Calculated properties

low-density amorphous InGaZnO4 (4.75 g/cm³), O atom (bonded to 1 Ga and 2 Zn; 2.74 Å from the defect) at interstitial H (charge -1; as H on metal; nearest metals Ga at 1.6 Å, Zn at 2.4 Å, Ga at 3.3 Å, Zn at 3.4 Å and Zn at 3.5 Å) by HSE06 on r²SCAN geometries (remark: such values missed their lab check; a learned potential made the glass; usually not the lowest form at this charge) → quadrupole coupling C_Q of ¹⁷O 5.70 MHz